Li2HgSnF8 (Cmmm) / r2SCAN / m_h* along b 1.2 m_0 / c-axis hole effective mass 3.5 m_0
Tl6AtBr5 (C2/m) / HSE06 / calculated minimum direct band gap 2.52 eV / calculated band gap with SOC 2.07 eV / calculated lowest direct energy gap with spin–orbit effects 2.07 eV
Ca11Re4O24 (I41) / r2SCAN / magnetic moment per atom 0.05 μ_B/atom
Ac2CuSbS5 (Cmc21) / r2SCAN / electron occupation of the 3d subshell per copper atom 9.7 / occupied Cu 3d band center relative to the valence band maximum -1.57 eV / electron occupation of the 6d subshell per actinium atom 1.8 / electron occupation of the 5f subshell per actinium atom 0.4 / occupied Ac 5f band center relative to the valence band maximum -2.78 eV / electron occupation of the 5s subshell per antimony atom 1.9
Ba2AgBiO6 (C2/m) / r2SCAN / energy separation ΔE to the next valence band 0.06 eV
La2ZrPt4Ge3 (P-4m2) / r2SCAN / wavelength at the reflectance minimum 560 nm / minimum reflectance of the dip 41 %
Ce2NiGa10 (I4/mmm) / r2SCAN / V_zz at the Ni nucleus -1.76 ×10²¹ V/m² / (V_xx − V_yy)/V_zz at the Ni site 0.47 / absolute value of the nuclear quadrupole coupling constant of nickel 6.88 MHz / position of the highest-frequency peak in the nickel NQR spectrum 3.57 MHz
Sc4MoRu5 (P4/mmm) / r2SCAN / CIELAB lightness L* 77 / colour parameter a* 3 / CIE b* 0.00 / C* (CIELAB color) 3